{"formula": "low-density a-InGaZnO4 (ρ = 5.24 g/cm³)", "case": "O atom (bonded to 2 In, 1 Ga and 1 Zn; 3.60 Å from the defect) at an O vacancy holding one H (charge +1; as H on metal; the missing O was bonded to 2 In and 2 Zn; nearest metals In at 2.2 Å, Zn at 2.3 Å, Zn at 3.2 Å, In at 3.3 Å and Ga at 3.5 Å)", "xc": "HSE06 on r2SCAN geometries", "remark": "such values missed their lab check; a learned potential made the glass; includes a lasting rearrangement of the glass; the sign means little, as η is near 1", "¹⁷O quadrupole coupling C_Q (eQV_zz/h) [MHz]": 1.75}